Computed values

formula	space group	case	method	remark	result
RbPtF6	R-3m	-	HSE06 hybrid DFT	-	computed band gap 0.00 eV
LaPdGeP	P4/nmm	-	MACE-MPA-0 (machine-learned potential)	-	elastic constant C44 36.33 GPa; Poisson's ratio (Hill average) 0.300; longitudinal speed of sound in a polycrystal 4.343 km/s; transverse speed of sound in a polycrystal 2.321 km/s; elastic Debye temperature 279.5 K
AlBN2	Pmn21	(100) plane strained biaxially by +3%, remaining dimensions unchanged	r2SCAN meta-GGA	-	mean distance to the nearest neighbour 1.677 Å; shortest distance from N to its first shell of neighbours 1.581 Å; longest distance from N to its first shell of neighbours 1.924 Å
LaHf2Cd3In6	C2/m	-	DFT (PBEsol)	-	volume 22.3 Å³ per atom
Ga2S2Se	I41md	-	DFT (PBEsol)	-	volume 24.4 Å³ per atom
LaSc2Cu	P4mm	-	DFT-LDA	-	elastic constant C13 52.00 GPa; elastic constant C33 68.46 GPa; elastic constant C44 27.29 GPa; Poisson's ratio (Hill average) 0.334; longitudinal speed of sound in a polycrystal 4.012 km/s; transverse speed of sound in a polycrystal 2.003 km/s
CaAl2SnO6	R3	-	r2SCAN0+SOC	-	computed band gap 5.43 eV
InGaAl2As2Sb2	P2	-	HSE06 hybrid DFT	-	formation energy -0.35 eV per atom
AgZn2InSe4	I-42m	(001) plane strained biaxially by -4.5%, remaining dimensions unchanged	PET-OMat-S+D3(BJ) (machine-learned potential)	without LO-TO splitting	highest zone-center phonon frequency 252 cm⁻¹
Ga2AlSb3	C2221	-	PET-OMat-S (machine-learned potential)	-	mean lattice thermal conductivity at 300 K 26.50 W/(m K); mean lattice thermal conductivity at 300 K with a single isotope of each element 26.90 W/(m K)
HfVInN	P-3m1	same cell size and shape as HfTiInN	r2SCAN meta-GGA	-	resistivity at 300 K 67.3 μΩ cm
BeZnGe2As4	I-42m	-	HSE06 hybrid DFT	-	formation energy -0.23 eV per atom